Computed values

- tetragonal Zr4Mo [I4/m]: DFT (PBEsol) DOS within ~0.2 eV of EF 1.236 states/eV per atom, polycrystalline shear modulus in the Voigt-Reuss-Hill approximation 39.59 GPa, E_Hill 105.5 GPa, C11 154.5 GPa, C12 80.65 GPa, C13 70.45 GPa
- orthorhombic KLaSn2O6 [Imm2]: PBEsol+U CBM effective mass 0.41 mₑ
- monoclinic Rh3PtGa2 [P2/m], +2% (001) biaxial strain: HISS atomic volume 14.0 A^3/atom
- monoclinic Ga2Al2Te3S3 [Cm]: HSE06+D3(BJ) calculated bandgap 1.66 eV
- hexagonal SrLiBi [P6_3/mmc]: HSE06 hybrid DFT calculated bandgap 1.18 eV
- orthorhombic In2GaBP4 [Pmm2]: DFT (PBEsol) heat of formation -0.10 eV/atom
- tetragonal V3Cr [P4/mmm]: r2SCAN meta-GGA atomic volume 12.7 A^3/atom
- hexagonal BaPt3B2 [P6/mmm], in the BaRh3B2 lattice: r2SCAN meta-GGA ρλ product along [001] 9.859 10⁻¹⁶ Ω m²
- RbLi2Sb [R-3m]: DFT-LDA atomic volume 27.7 A^3/atom
- trigonal Ge3Si [P3m1], (0001)-plane biaxial strain: +2%, cell clamped out of plane: HSE06 hybrid DFT calculated lowest direct bandgap 0.291 eV
- monoclinic BaSnHgO2Cl2 [Cm], in the SnPbHgO2Cl2 lattice: DFT (PBEsol) wavenumber of the lowest-lying optical phonon at the Brillouin zone centre (negative if imaginary) 64.74 1/cm, ⟨ε∞⟩ 4.856, polarization-averaged long-wavelength refractive index 2.204
- tetragonal MgYZn2Pb [I-4m2]: PET-OMat-S (machine-learned potential) bulk modulus 55 GPa
- MgZn3Se3Te [P3m1]: TASK calculated bandgap 1.93 eV
- orthorhombic CaLaPd6Au4 [Immm]: MACE-MPA-0 (machine-learned potential) (remark: without LO-TO splitting) maximum zone-center phonon frequency (no LO-TO splitting) 216 1/cm
- orthorhombic Ga2Al2N3P [Cmm2], +1.5% (001) biaxial strain: DFT (PBEsol) atomic volume 13.1 A^3/atom
- Y6Pt3Al2Ga [C2]: HSE03 calculated bandgap 0.00 eV
- trigonal Pd2In3 [P-3m1], +2.4% strain applied along the [0001] axis: r2SCAN meta-GGA (remark: doubtful) total energy per atom referenced to zero strain 4.347 meV per atom
- rhombohedral Cd3Mg2STe4 [R3m]: DFT (PBEsol) (remark: doubtful) direction-averaged lattice contribution to the thermal conductivity at 300 K 3.061 W/(m K), 300 K lattice thermal conductivity (LTC) transverse to the c axis 3.418 W/(m K), κL along the c axis at 300 K 2.348 W/(m K), average lattice thermal conductivity of the isotopically pure crystal at 300 K 3.110 W/(m K)
- rhombohedral WAg5 [R32]: SevenNet-0 (machine-learned potential) heat of formation 0.49 eV/atom
- In2Ga3As3Sb2 [R3m]: r2SCAN meta-GGA density 5.469 g/cm3, average nearest-neighbour interatomic distance 2.559 Å, a-axis length 4.263 Å, lattice parameter c 52.50 Å, mean As-site bond distance (CN = 4) 2.568 Å
- monoclinic BaCaN4 [C2], -1% (001) biaxial strain: WC DOS within ~0.2 eV of EF 0.464 states/eV per atom
- CuAu-ordered InGaP2 [P-4m2]: r2SCAN+D3(BJ)-ATM atomic volume 22.7 A^3/atom
- triclinic Na2BeGeSe3S [P1]: DFT (PBEsol) heat of formation -0.78 eV/atom
- monoclinic SrPtP2 [P2/m]: HSE06 hybrid DFT DOS within ~0.2 eV of EF 0.066 states/eV per atom, polycrystalline shear modulus in the Voigt-Reuss-Hill approximation 42.16 GPa, E_Hill 107.2 GPa, Poisson's ratio νH in the Hill approximation 0.271, vL (polycrystal) 4.510 km s⁻¹, S-wave velocity of the polycrystalline material 2.529 km s⁻¹
- hexagonal ZrTiAs2 [P-6m2]: r2SCAN meta-GGA heat of formation -1.20 eV/atom
- rhombohedral BiAlSb2S6 [R3m]: rVV10 (remark: without LO-TO splitting) maximum zone-center phonon frequency (no LO-TO splitting) 336 1/cm
- spinel Mg2GeO4, (001)-plane biaxial strain: +2%, cell clamped out of plane: HSE06+BSE index of refraction at 589 nm (excitons included) 1.863 [measured: unstrained Mg2GeO4 (spinel, Fd-3m): refractive index 1.768 (at 589 nm)]
- cubic Ge5Si3 [P-43m]: HSE06 hybrid DFT calculated bandgap 1.05 eV
- tetragonal ScCo2BSi [I4mm]: r2SCAN+rVV10 heat of formation -0.65 eV/atom
- monoclinic NaICl2 [C2/c], +2% (001) biaxial strain: r2SCAN meta-GGA atomic volume 31.4 A^3/atom
- tetragonal Pd2AgCu3 [P4/mmm]: DFT-LDA heat of formation -0.07 eV/atom
- GaAl2BP4 [Amm2]: HSE06 hybrid DFT a-axis length 3.689 Å, lattice parameter b 7.411 Å, lattice parameter c 10.61 Å, density 2.959 g/cm3, average nearest-neighbour interatomic distance 2.180 Å, average bond length from Al to its 4 closest atoms 2.346 Å